Computed values

According to DFT-HSE06, the Sn_{Hf}-Sc_{Hf} complex in monoclinic HfO2 (remark: the host may rearrange around Sc_Hf(+1)) has a binding energy (positive if they attract) (Fermi level at the host's own trapped hole's level) of -0.02 eV.